{"formula": "GaTaO4", "sg": "F-43m", "xc": "r²SCAN", "Debye temperature (elastic) [K]": 270.2}